Computed values

Formula; Case; Theory; Remark; Energy of the segregated solute minus that of the solute on a substitutional site in bulk Cu [eV]
Co at the Σ27 (115)[1-10] symmetric tilt grain boundary in fcc Cu; substituting for Cu 2.0 Å from the boundary plane, one solute atom per 1.00 nm²; r²SCAN; this method missed its lab check; 0.06